First-principles data

* the gas-phase reaction Mo(NEtMe)4 → Mo(NEtMe)3 + NEtMe: a collision-limit estimate on ωB97M-V//PBE0-D3(BJ) (remark: not checked against measurements) log10 of the upper limit to the high-pressure-limit rate constant (s⁻¹) at 200 °C -8.3, log10 of the upper limit to the high-pressure-limit rate constant (s⁻¹) at 300 °C -3.0, log10 of the upper limit to the high-pressure-limit rate constant (s⁻¹) at 400 °C 0.7